Computed values

Calculations on the niobium nickel boride NbNiB (space group Pnma, No. 62) with a learned potential, Reuss's bound at 300 K, on a structure that the potential relaxed and DFT didn't yield a MLIP-predicted bulk modulus (Reuss average) at 300 K of 257.4 GPa.